Within LAK on r2SCAN geometries, an In atom (bonded to 5 O; to 6 O without the defect; 2.33 Å from the defect) at an O vacancy holding two H (charge +2; as one H on metal and a hydroxyl; the missing O was bonded to 2 In and 1 Ga; nearest metals Ga at 1.7 Å, In at 2.0 Å, In at 2.3 Å, In at 3.6 Å and Zn at 4.6 Å) in amorphous InGaZnO4 of low density (4.75 g/cm³) (remark: such values missed their lab check, which had only other elements; a learned potential made the glass) is found to have a ¹¹⁵In nuclear quadrupole coupling constant (C_Q) of 263 MHz.